aqueous [MoO(C4H4O6)(OH)(H2O)2], octahedral, doublet, ligand bound by 1 alcohol O and 1 carboxyl O, protonated at alcohol O and carboxyl O; ligand, in any protonation state: L-tartrate
functional: B3LYP-D4/C-PCM with 12 explicit outer waters
number of H-bonds accepted from outer-shell waters: 5